r2SCAN run on an O vacancy near the interface of orthorhombic Hf0.5Zr0.5O2(100) on amorphous Al2O3, 0.1 Å into the amorphous Al2O3 from interface 2, at a site bonded to 2 Al + 1 Hf + 1 Zr (remark: one site in one model; the glass itself may hold the carrier; the same calculation in HSE06 missed its lab check) finished: (0/-1) charge transition level above the VBM of orthorhombic Hf0.5Zr0.5O2 = 4.15 eV
HISS run on near-interface V_O–H defect in the o-Hf0.5Zr0.5O2(100)/a-SiO2 stack, 5.9 Å into the orthorhombic Hf0.5Zr0.5O2 from interface 1 (remark: one site in one model; a metastable level in HSE06; the passivant doesn't stay bonded at the defect; a nearby site is lower; a lower state of another sort isn't counted; its depth differs with its charge; the same calculation in HSE06 missed its lab check) finished: (+3/+2) charge transition level above the VBM of orthorhombic Hf0.5Zr0.5O2 = 4.20 eV